Computed values

Calculations on CaSbO2I [P21/m] with derived from diffusion Monte Carlo on cohesion (with LDA's fixed nodes) and from the RPA on formation and cohesion (on r2SCAN's orbitals) yield a cohesive energy missed by the RPA of 0.24 eV per atom.
With r2SCAN, we obtain for Co5CaP3 [Cmcm, No. 63] a shear elastic modulus of 99 GPa and a modulus of elasticity of 250 GPa.